DFT results

compound; space group; method; enthalpy of mixing ΔH_mix from the R3 end members Ga8NAs7 and In8NAs7 [meV atom⁻¹]
In6Ga2NAs7; P1; r²SCAN; 31.54